Q: What does DFT (r2SCAN) give for a H<sub>i</sub> center in Ca1 Ga2 N2 (space group No. 166)?
A: The excess volume of the cell with one added H atom over the pristine cell is 8.4 Å3 and the H-induced change in net cell magnetic moment (one atom added) is 0.96 μB.

Q: What does DFT (r2SCAN) give for a H<sub>i</sub> center in ordered BeSn<sub>0.5</sub>Si<sub>0.5</sub>P<sub>2</sub> (space group No. 82)?
A: The excess volume of the cell with one added H atom over the pristine cell is 7.6 Å3 and the H-induced change in net cell magnetic moment (one atom added) is 0.00 μB.

Task: estimate the DFT (r2SCAN) result for a H<sub>i</sub> center in chalcopyrite BeSiN<sub>2</sub> (remark: in a cell of 24 atoms).
Answer: excess volume of the cell with one added H atom over the pristine cell 5.2 Å3

Q: What does r²SCAN+U give for a H<sub>i</sub> center in Al2 Ce1 La1 O6 (space group No. 155)?
A: The excess volume of the cell with one added H atom over the pristine cell is 5.8 Å3 and the H-induced change in net cell magnetic moment (one atom added) is 0.95 μB.

Q: What does r²SCAN+rVV10 give for a H<sub>i</sub> center in As1 B4 P3 (space group No. 215)?
A: The excess volume of the cell with one added H atom over the pristine cell is 7.6 Å3 and the H-induced change in net cell magnetic moment (one atom added) is 0.97 μB.

Task: estimate the r²SCAN+rVV10 result for interstitial H in NaSrBi6 (space group Fm-3m).
Answer: excess volume of the cell with one added H atom over the pristine cell 8.7 Å3 and H-induced change in net cell magnetic moment (one atom added) 0.00 μB

Task: estimate the DFT (r2SCAN) result for a H<sub>i</sub> center in orthorhombic perovskite SrZrO<sub>3</sub> (space group No. 62).
Answer: excess volume of the cell with one added H atom over the pristine cell 5.4 Å3 and H-induced change in net cell magnetic moment (one atom added) 0.00 μB

Q: What does DFT (r2SCAN) give for a H<sub>i</sub> center in c-Zr<sub>3</sub>N<sub>4</sub> (space group No. 220)?
A: The excess volume of the cell with one added H atom over the pristine cell is 3.1 Å3 and the H-induced change in net cell magnetic moment (one atom added) is 0.00 μB.